{"formula": "Ca₃SeF₃", "sg": "R-3", "xc": "r²SCAN", "average Bader charge of Ca [e]": 1.54, "average Bader charge of Se [e]": -1.49, "average Bader charge of F [e]": -0.88}
{"formula": "KCs₅H₆", "sg": "C2/m", "xc": "HSE06", "calculated smallest direct band-gap energy Eg,dir [eV]": 3.28, "calculated band gap with SOC [eV]": 3.28}